Calculated properties

Na2ScNpTe4 (P2/m) was studied in r2SCAN+rVV10, where its Sc 3d orbital occupancy per atom equals 1.6, its normalized first moment of the occupied Sc 3d projected density of states about the VBM equals -2.40 eV, its Np 6d orbital occupancy per atom equals 2.0, its Np 5f orbital occupancy per atom equals 4.2, its normalized first moment of the occupied Np 5f projected density of states about the VBM equals -0.56 eV and its Te 5s orbital occupancy per atom equals 1.7.
Zr2Co3Si4 (Cmce) was studied in r²SCAN, where its Zr 4d orbital occupancy per atom equals 3.3, its Zr 4d-band center vs. EF (occupied states) equals -2.82 eV, its Co 3d orbital occupancy per atom equals 8.0, its Co 3d-band center vs. EF (occupied states) equals -2.01 eV, its Si 3p orbital occupancy per atom equals 2.9 and its Si 3p-band center vs. EF (occupied states) equals -4.13 eV.
TiPd3In (C2/m) was studied in r²SCAN, where its Ti 3d orbital occupancy per atom equals 2.7, its Ti 3d-band center vs. EF (occupied states) equals -2.19 eV, its Pd 4d orbital occupancy per atom equals 9.3, its Pd 4d-band center vs. EF (occupied states) equals -3.27 eV, its In 5s orbital occupancy per atom equals 1.1 and its In 5s-band center vs. EF (occupied states) equals -6.35 eV.
AgCr2S4 (C2/m) was studied in r²SCAN, where its Ag 4d orbital occupancy per atom equals 9.7, its Ag 4d-band center vs. EF (occupied states) equals -3.64 eV, its Cr 3d orbital occupancy per atom equals 4.7, its Cr 3d-band center vs. EF (occupied states) equals -2.22 eV, its S 3p orbital occupancy per atom equals 4.6 and its S 3p-band center vs. EF (occupied states) equals -3.07 eV.